Computed values

| Formula | Space group | Case | Method | Lowest optical-branch frequency at the BZ center (negative for an imaginary mode) [cm^-1] |
|---|---|---|---|---|
| GaAl₂B₂N₅ | Cm, monoclinic | +3.6% shear strain between [001] and [010] | HSE06 hybrid DFT | 182.3 |